DFT results

Task: estimate the r2SCAN-D4 result for Cu on Al in CHA-type silica with 2 Ge.
Answer: −ΔE_ads(CO) 143 kJ/mol, −ΔE_ads(N2) 63.8 kJ/mol, −ΔE_ads(CO2) 41.5 kJ/mol and pore-limiting diameter (PLD) 3.1 Å